Simulation summary

BaMnAsCl (Cm), +3.6% biaxial strain in the (001) plane by vdW-DF-C09 -> magnetic moment 0.0 μB per atom
CuNi3Fe8O16 (C2) by PBE+U -> magnetic moment 0.0 μB per atom
CaRuO2S (P4/mmm) by WC (remark: doubtful) -> magnetic moment 0.0 μB per atom
Mg4NiZnGe2 (P-3m1) by PBE -> magnetic moment 0.0 μB per atom
Al5Co2MnPtNi (Pm) by PBE -> magnetic moment 0.1 μB per atom
NiCoAl2 (R3m) by r2SCAN -> magnetic moment 0.5 μB per atom
CoFe (P-6m2), biaxial ε_∥ = -1.5%, (0001) plane by PBE -> magnetic moment 2.0 μB per atom; vs experimental value: unstrained CoFe (CuZn type, Pm-3m): saturation moment per atom 2.35 μB (0 K, ordered state)
SbVS4 (P3m1), biaxial ε_∥ = -2%, (0001) plane by PBE+D3(BJ) -> magnetic moment 0.2 μB per atom
spinel LiV2O4, uniaxially strained by -4.5% along [001] by PBEsol -> magnetic moment 0.4 μB per atom
LaGdB12 (Fm-3m) by PBEsol -> magnetic moment 0.5 μB per atom
V4Co7Ge6 (Im-3m), using the Ti4Co7Ge6 cell parameters by LDA -> magnetic moment 0.3 μB per atom
K3CoO3 (C2/m) by PBE+U -> magnetic moment 0.0 μB per atom